Q: What does r2SCAN give for Ti2Mn4Pd2Au (I4/mmm, no. 139)?
A: The magnetization M is 0.00 μB/atom.

Q: What does r2SCAN give for δ-AlO(OH) (Pmn21, no. 31)?
A: The magnetization M is 0.00 μB/atom.

Task: estimate the PBE result for WOsB4 (P-6m2, no. 187).
Answer: magnetization M 0.00 μB/atom

Task: estimate the PBE result for Na2MnFeH6 (Fm-3m, no. 225).
Answer: magnetization M 0.50 μB/atom

Task: estimate the r2SCAN+U result for GdAlWO6 (Pc, no. 7) (remark: the magnetic order is undecided).
Answer: magnetization M 0.78 μB/atom

Q: What does r2SCAN give for Chevrel-phase SmMo6Se8 (remark: 4f moments left out)?
A: The magnetization M is 0.00 μB/atom.

Q: What does PBE give for NaCuBr2 (R-3m)?
A: The magnetization M is 0.00 μB/atom.

Task: estimate the HSE06 result for Na2SrSbH (P4/mmm, no. 123).
Answer: magnetization M 0.00 μB/atom

Task: estimate the r2SCAN result for LiFeS2 (I222).
Answer: magnetization M 0.00 μB/atom

Q: What does r2SCAN+rVV10 give for Gd8C4Br3 (R-3m, no. 166)?
A: The magnetization M is 0.00 μB/atom.

Q: What does PBE give for SmRu7 (Fm-3m, no. 225) (remark: 4f moments left out)?
A: The magnetization M is 0.00 μB/atom.

Task: estimate the PBE result for CaPdSn (Pnma, no. 62).
Answer: magnetization M 0.00 μB/atom